Computed values

crystal & symmetry & method & result \\
\hline
Ag₂BC₂ & I4/mmm, no. 139 & PBEsol & formation energy from the elements 1.22 eV atom⁻¹ \\
ScInN2 & R-3m & optB86b-vdW & effective mass of electrons 0.71 m0 \\